Computed values

Compound	Symmetry	Functional	Hole mass (harmonic mean over directions) [m_e]
LiCa₂NSe	P4/mmm	LAK	0.501
Cd3Zn2S4Te	R3m	DFT-r2SCAN	0.315